DFT results

amorphous InGaZnO₄ with a low mass density of 5.24 g cm⁻³, O atom (bonded to 2 In, 1 Ga and 1 Zn; 3.04 Å from the defect) at interstitial H (charge -1; as a hydroxyl; nearest metals Ga at 2.5 Å, In at 2.6 Å, In at 2.9 Å, Ga at 2.9 Å and In at 3.0 Å) / r²SCAN (remark: such values missed their lab check; a learned potential made the glass; metals trap two of the electrons, and in HSE06 such forms are almost never as stable as charge +1; includes a lasting rearrangement of the glass) / C_Q (e²qQ/h) of ¹⁷O: -2.81 MHz / quadrupolar asymmetry: 0.57